Computed values

Compound; Symmetry; Method; Theoretical smallest direct gap [eV]
YAlCO; P6₃mc; evGW0@r2SCAN; 3.363